Calculated properties

Q: What does r2SCAN+rVV10 give for monoclinic NdB$_3$O$_6$(10$\bar{1}$) on top of cubic SrTiO$_3$(100)?
A: The interfacial work of separation is 1.03 J m-2, the d$_{min}$ (film–substrate) is 1.49 Å and the dipole-induced potential shift at the interface is -0.102 eV.